Computed values

crystal  space group  functional  ε<sub>1</sub> at 633 nm  imaginary relative permittivity (2nk) at 633 nm
skutterudite LaOs<sub>4</sub>Sb<sub>12</sub>  -  r²SCAN  22  17
YRhIr2B  P4/mmm  r²SCAN  8.7  24
PbTaSe<sub>2</sub>  P-6m2  r²SCAN  2.9  12
Mg2TiPd3  Cmmm  r²SCAN  -3.8  17
Zr<sub>6</sub>AlN  R-3  r²SCAN  0.14  21
YSi<sub>3</sub>  I4/mmm  r²SCAN  -3.0  33
W  Im-3m  r²SCAN  6.1  25
Y<sub>5</sub>W<sub>2</sub>C<sub>7</sub>  Cmmm  r²SCAN  8.0  12